Computed values

In-Ga-Zn oxide (amorphous, 1:2:1 metal atomic ratio), O atom (bonded to 1 In and 2 Ga at 1.80 to 2.11 Å), defect-free, quenched sample 3 | HSE06 on r2SCAN geometries (remark: such values missed their lab check; a learned potential made the glass) | C_Q(¹⁷O): 4.91 MHz
bare anatase TiO2(001), etch step *TiF + HF(g) → *TiF-F + H (on 1 OH) (HF splitting its H-F bond; once the site has reacted with 1 HF), 1.28 nm² cell | r2SCAN+rVV10 (remark: not checked against measurements; a barrierless path may exist; a lower path may exist) | Ea from the adsorbed state: 0.88 eV | transition-state energy relative to the separated reactants: 0.11 eV | reverse activation energy: 1.14 eV
zincblende InAs (F-43m), Ta_In, charge +2, no free-carrier scattering, 1e20 defects/cm³ | PBEsol (partly with r2SCAN force constants) + T-matrix and Boltzmann transport (remark: the same calculation in r2SCAN missed its lab check on dopants that give free carriers; the defect's scattering is probably a little low; the change in the bonds probably reaches beyond the atoms calculated; from a small supercell, whose images affect the defect strongly; the host's gap nearly or wholly closes in this functional) | mode-averaged phonon-defect scattering rate at ν = 0.5 THz: 0.28 ns⁻¹ | mode-averaged phonon-defect scattering rate at ν = 1 THz: 17 ns⁻¹ | mode-averaged phonon-defect scattering rate at ν = 1.5 THz: 61 ns⁻¹ | mode-averaged phonon-defect scattering rate at ν = 2 THz: 48 ns⁻¹
GaSb (F-43m), coherent twin boundary on (111), a rotation twin, under 3% compressive strain along the plane's normal, counting the work against that constant stress, repeated every 34 Å | HSE06 on r2SCAN geometries (remark: not checked against measurements) | theoretical band gap of the unfaulted crystal: 0.619 eV
In-Ga-Zn oxide (amorphous, 2:3:1 metal atomic ratio), In atom (neighbours O at 2.06, 2.17, 2.18, 2.27, 2.30 and 2.45 Å; nearest metal Zn at 2.99 Å; 5.89 Å from the defect) at an O vacancy (charge +1; the missing O was bonded to 2 In and 1 Ga; nearest metals In at 2.3 Å, In at 2.4 Å, Ga at 2.9 Å, In at 3.0 Å and Zn at 3.4 Å) | HSE06 on r2SCAN geometries (remark: a learned potential made the glass; it may ionize in a larger cell; this form is never the stable one in HSE06) | s contribution to the local spin moment in the PAW sphere: 0.006 electrons | p component of the local spin magnetization in the PAW sphere: 0.001 electrons | d component of the site-projected spin magnetisation (PAW sphere): 0.000 electrons
Ag (Fm-3m), free-standing [110] nanowire (d = 1.51 nm), 30 atoms per repeat | r2SCAN | fractional coordination loss 1 − ⟨Z⟩/Z_bulk of the ideal cut (neighbors within 3.48 Å): 17 % | fraction of atoms with CN < CN_bulk in the ideal bulk-truncated structure: 53 %
bixbyite In2O3 (Ia-3), interstitial Al, charge +3, no free-carrier scattering, 1e20 defects/cm³ | PBEsol (partly with r2SCAN force constants) + T-matrix and Boltzmann transport (remark: the same calculation in r2SCAN missed its lab check on dopants that give free carriers; the defect's scattering is probably a little low) | lattice thermal conductivity reduction at room temperature: 36 % | defect contribution to the thermal resistivity at room temperature: 43 m K/kW
Al0.67Sc0.33N (wurtzite), B content 16.7% of cation sites, (0001) film at -2% biaxial strain, one quasi-random Al24Sc16B8N48 cell | LDA (remark: not checked against measurements) | ε11^S (static, ⊥ c): 11.35 | ε33^S (static): 16.19